Computed values

formula	space group	case	functional	remark	result
Sr3WO6	P21/c	-	G0W0 from r2SCAN	-	calculated electronic energy gap Eg in the G0W0 approximation 5.14 eV
intermetallic FeCo6Ga3	P21/m	(10-2) surface	DFT-r2SCAN	-	workfunction 4.75 eV
K2GeTe3O12	R-3m	-	DFT-HSE06	-	calculated electronic band gap 2.69 eV
Zr3FeN (zirconium iron nitride)	Cmcm	(001) surface	DFT-r2SCAN	-	E_surf 1.98 J/m2
RhPSe	P213	He(i)	DFT-r2SCAN	in a cell of 12 atoms	He binding energy (one added atom) -2.31 eV; ΔV_rel(He_i) 5.8 Å3
intermetallic CuAl7	Fm-3m	-	DFT-r2SCAN	-	ρ 3.43 g/cc; signed distance to the hull of all other phases (positive above) 67 meV per atom; cohesive energy 3.64 eV per atom; density of states at the Fermi level 0.32 per eV per atom
corundum-type Mg4Ta2O9	P-3c1	-	r2SCAN+U, scaled to measurement	-	Eem(Mn²⁺) from r²SCAN+U 1.87 eV
Ti6N5 (titanium nitride)	C2/m	-	DFT-r2SCAN	-	surface formation energy of the most favourable termination of the easiest face at the N-rich extreme 1.64 J/m2; electron work function for the energetically most favorable surface orientation and termination in the nitrogen-rich limit 2.88 eV
CuInTeS	I212121	-	HSE06 with spin-orbit coupling where it matters, at 300 K	-	HSE06 density-of-states hole mass mdh 0.35 m₀
intermetallic Mg2PdAg	P4/mmm	(001) surface	DFT-r2SCAN	-	energy of adsorption of OH (r²SCAN meta-GGA) -1.59 eV
CsBiCdTe3 (cesium bismuth cadmium telluride)	Cmcm	-	r2SCAN+rVV10	-	ρ 6.14 g/cc; signed distance to the hull of all other phases (positive above) -3 meV per atom; cohesive energy 2.70 eV per atom
Ca2In2O5 (calcium indium oxide)	Pnma	-	HSE06 with spin-orbit coupling where it matters, at 300 K	-	electron density-of-states effective mass (HSE06) 0.37 m₀
Cu4SnP10 (copper tin phosphide)	R3m	(0001) surface	DFT-r2SCAN	-	E_surf 0.73 J/m2
CaMg2Ga4	C2/c	-	DFT-r2SCAN	-	net magnetic moment μ 0.00 μB/atom
ScNbP (scandium niobium phosphide)	Pnma	Be(i)	DFT-r2SCAN	-	Be binding energy (one added atom) -2.13 eV; ΔV_rel(Be_i) 11.1 Å3; change in total magnetization of the cell upon insertion of one Be atom 0.00 Bohr magnetons
Cd2P3Cl	C2/c	-	derived from a search for surface states (r2SCAN+rVV10)	-	fraction of the bulk semilocal band gap retained at the surface 100 %
half-Heusler hafnium nickel stannide	F-43m	-	r2SCANh	-	ΔHf -0.72 eV per atom
intermetallic SrPd2Al	Pnma	-	DFT-r2SCAN	-	G-modulus 27 GPa; E 73 GPa
BaAuO2 (barium gold oxide)	C2/m	-	DFT-HSE06	-	calculated min. direct gap 2.98 eV
intermetallic Rb6PdSn2	R-3m	-	DFT-r2SCAN	-	ΔHf -0.13 eV per atom
Zr2Se (zirconium selenide)	Pnma	(201) surface	DFT-r2SCAN	-	E_surf 1.37 J/m2
Ti2VO4 (titanium vanadium oxide)	C2/m	(112) surface, on: anion	r2SCAN+U	-	H adsorption energy at an anion site 1.26 eV
CrSiS3	R-3	-	r2SCAN+rVV10	-	mean atomic volume 18.9 Å³/atom
NaInSnO4 (sodium indium tin oxide)	Pnma	-	DFT-r2SCAN	-	ΔHf -1.88 eV per atom